Ca-Ni compound CaNi in Pnma, no. 62 | r2SCAN | E_f: -0.07 eV/atom
HgGa2SeS3 in P1, no. 1 | r2SCAN | E_f: -0.66 eV/atom
Ti-Rh-Cu compound Ti3Rh2Cu in Cmmm, no. 65 | r2SCAN | E_f: -0.57 eV/atom
silver molybdenum oxide (Ag2Mo2O7) in C2/m, no. 12 | r2SCAN | E_f: -1.58 eV/atom
RbC10 in Im-3 | r2SCAN | E_f: 0.20 eV/atom
Ga3O3(AsO4) in R3m, no. 160 | r2SCAN | E_f: -1.83 eV/atom
lead cerium chromium oxide (Pb2CeCrO6) in P21/c, no. 14 | r2SCAN+U | E_f: -2.15 eV/atom
Ru2RhGa3 in P4/mmm | r2SCAN | E_f: -0.48 eV/atom
Sr3Ga2P4 in Pnnm | r2SCAN+rVV10 | E_f: -1.03 eV/atom
La6FePd2 in P21/c | r2SCAN | E_f: -0.28 eV/atom
Hf-Nb-Zn compound HfNb2Zn in P4/mmm, no. 123 | r2SCAN | E_f: -0.04 eV/atom
Hg2O(NO3) in P21/c, no. 14 | r2SCAN+rVV10 | E_f: -0.43 eV/atom
TlHF3 in C2/c, no. 15 | r2SCAN | E_f: -1.84 eV/atom
zirconium zinc antimonide (Zr5ZnSb3) in P63/mcm, no. 193 | r2SCAN | E_f: -0.81 eV/atom
Co3Ga5 in P-4n2 | r2SCAN | E_f: -0.11 eV/atom
manganese chromium oxide (Mn3CrO6) in P1, no. 1 | r2SCAN+U | E_f: -2.06 eV/atom
indium chromium chloride (InCrCl3) in Pm-3m, no. 221 | r2SCAN+U | E_f: -1.17 eV/atom
Y-Cr-Fe compound YCr5Fe7 in Imm2, no. 44 | r2SCAN | E_f: 0.16 eV/atom
Li4AgBr5 in P3m1 | r2SCAN+rVV10 | E_f: -1.45 eV/atom
lanthanum copper tin germanide (La2Cu3SnGe4) in P-4m2, no. 115 | r2SCAN | E_f: -0.46 eV/atom
Ni-Pt compound Ni5Pt in Amm2, no. 38 | r2SCAN | E_f: 0.02 eV/atom
CeBrCl2 in P21/m, no. 11 | r2SCAN+U | E_f: -2.56 eV/atom
Be2BrCl3 in Cm, no. 8 | r2SCAN+rVV10 | E_f: -1.55 eV/atom
iridium hafnium silicide (Ir2HfSi) in Cmcm, no. 63 | r2SCAN | E_f: -1.00 eV/atom
ScMgNiCu in F-43m | r2SCAN | E_f: -0.24 eV/atom
strontium gold germanide (SrAu3Ge3) in P21/m, no. 11 | r2SCAN | E_f: -0.26 eV/atom
actinium cobalt bromide (Ac4CoBr5) in Immm, no. 71 | r2SCAN+rVV10 | E_f: -1.55 eV/atom
SrCaCuSi3 in Fmmm | r2SCAN | E_f: -0.55 eV/atom
nickel platinum telluride (NiPtTe2) in P3m1, no. 156 | r2SCAN+rVV10 | E_f: -0.20 eV/atom
Mg-Au-Al compound MgAu2Al3 in Pmc21, no. 26 | r2SCAN | E_f: -0.41 eV/atom
niobium selenide (Nb2Se3) in P21/m, no. 11 | r2SCAN+rVV10 | E_f: -0.96 eV/atom
YMg14Cu in Amm2 | r2SCAN | E_f: 0.02 eV/atom